Computed values

We ran rev-vdW-DF2//r²SCAN+rVV10 on the reaction Al(acac)2* + F* → Al vacancy + AlF(acac)2(g) at a top Al atom (originally bonded to 5 F) on 5-fold site of α-AlF₃(011̄2) (simulation cell with a 1.92 nm² cross-section parallel to the surface) (remark: not checked against measurements; a state may be metastable) and found that its E_des(etch product) is 4.44 eV.